Compound & Symmetry & Method & States at the Fermi level [per eV per atom] \\
\hline
Cu2ZnSi & R3m & r²SCAN & 0.23 \\